Within rev-vdW-DF2 + harmonic transition-state theory, diffusion of subsurface Cl toward the Cu(100) surface (1.7 Cl atoms/nm², from its most stable site 2.15 to 4.3 Å deep to that on the surface) (remark: not checked against measurements; metastable, as a structure with a displaced host atom lies over 1 eV lower; a lower route may have been missed; the saddle leads to a state with a displaced host atom) is found to have a log10 of the rate constant in s⁻¹ (200 °C) of 11.9, a log10 of the rate constant in s⁻¹ (300 °C) of 12.1 and a log10 of the rate constant in s⁻¹ (400 °C) of 12.2. Within transition-state theory on r2SCAN+rVV10, the reaction Si-O + HBr → Si-Br + H-O of one molecule with one Si-O bond in H-free amorphous silicon oxycarbide with 9 at.% C (Si$_{42}$C$_{10}$O$_{64}$ model) (at one 1.67 Å bond picked as typical, with the attacked Si bonded to 3 O and 1 C, and the leaving O to 2 Si at an angle of 131° to the bond) (remark: not checked against measurements; the glass is a bond-switching model; may be several orders of magnitude too high; no tunnelling or back reaction) is found to have a log10 of the rate constant in s⁻¹ (once the molecule is beside the bond, 25 °C) of -32.3 and a log10 of the rate per bond in s⁻¹ (in equilibrium with the gas at 1 bar, 25 °C) of -32.3. diffusion of subsurface B toward the Ru(10$\bar{1}$1) surface (1.5 B atoms/nm², from its most stable site up to 2.15 Å deep to that on the surface) was studied in r2SCAN+rVV10 + harmonic transition-state theory on rescaled rev-vdW-DF2 geometries and vibrations (remark: not checked against measurements; a host atom moved far off its site), where its log10 of the rate constant in s⁻¹ (200 °C) equals 9.1, its log10 of the rate constant in s⁻¹ (300 °C) equals 9.8 and its log10 of the rate constant in s⁻¹ (400 °C) equals 10.3. outward diffusion of P at the Si/Ti-terminated Ti5Si3(0001) surface (2.1 P atoms/nm², from its most stable site 2.15 to 4.3 Å deep to that up to 2.15 Å deep) was studied in rev-vdW-DF2 + harmonic transition-state theory (remark: not checked against measurements), where its log10 of the rate constant in s⁻¹ (200 °C) equals -23.6, its log10 of the rate constant in s⁻¹ (300 °C) equals -17.2 and its log10 of the rate constant in s⁻¹ (400 °C) equals -12.7. Within RPBE + harmonic transition-state theory on rescaled rev-vdW-DF2 geometries and vibrations, inward diffusion of F at the Al-terminated γ-TiAl(110) surface (indices of the four-atom cell, the most weakly bound atom of an adsorbed layer of 4.4 F atoms/nm² (3 per cell), with the others left on the surface, from its most stable site on the surface to that up to 2.15 Å deep) (remark: not checked against measurements; the saddle leads to a state with another adatom moved) is found to have a log10 of the rate constant in s⁻¹ (200 °C) of -15.2, a log10 of the rate constant in s⁻¹ (300 °C) of -10.2 and a log10 of the rate constant in s⁻¹ (400 °C) of -6.8. inward diffusion of P at the Si-terminated IrSi(011) surface (axes b < a < c, 1.3 P atoms/nm², from its most stable site on the surface to that up to 2.15 Å deep) was studied in RPBE + harmonic transition-state theory on rescaled rev-vdW-DF2 geometries and vibrations (remark: not checked against measurements; a lower route may have been missed; the saddle leads to a state with a displaced host atom), where its log10 of the rate constant in s⁻¹ (200 °C) equals -11.7, its log10 of the rate constant in s⁻¹ (300 °C) equals -7.5 and its log10 of the rate constant in s⁻¹ (400 °C) equals -4.6. inward migration of H at the mixed Si/Ti-terminated (131) surface of C54-TiSi$_2$ (axes a < b < c, the most weakly bound atom of an adsorbed layer of 9.5 H atoms/nm² (7 per cell), with the others left on the surface, from its most stable site up to 2.15 Å deep to that 2.15 to 4.3 Å deep, no tunneling) was studied in rev-vdW-DF2 + harmonic transition-state theory (remark: not checked against measurements), where its log10 of the rate constant in s⁻¹ (200 °C) equals 7.7, its log10 of the rate constant in s⁻¹ (300 °C) equals 8.6 and its log10 of the rate constant in s⁻¹ (400 °C) equals 9.3. inward diffusion of F on Mo/Si-terminated MoSi$_2$ (110) (tetragonal) (the most weakly bound atom of an adsorbed layer of 5.6 F atoms/nm² (3 per cell), with the others left on the surface, from its most stable site on the surface to that 2.15 to 4.3 Å deep) was studied in rev-vdW-DF2 + harmonic transition-state theory (remark: not checked against measurements; a lower route may have been missed; rough, as the saddle is mainly a motion of other atoms; the saddle leads to a state with a displaced host atom), where its log10 of the rate constant in s⁻¹ (200 °C) equals -40.9, its log10 of the rate constant in s⁻¹ (300 °C) equals -31.7 and its log10 of the rate constant in s⁻¹ (400 °C) equals -25.2.